hexagonal ZnTe (10-10) (P63mc) by r²SCAN+rVV10 => ionization energy calculated with the slab's functional 5.36 eV, electron affinity χ at the slab's level of theory 3.50 eV; vs observed: ZnTe (cubic): ionisation energy 5.76 eV (298 K, photoelectric threshold); ZnTe (zincblende, F-43m): electron affinity 3.53 eV
CsAcO2 (P-3m1) by HSE06 => calculated electronic band gap 2.49 eV
ScOs2SiC (Cmcm) by r2SCAN => V/N 14.4 Å3/atom
Zr2Tl2C (0001) (P-3m1) by r2SCAN => electron work function 4.30 eV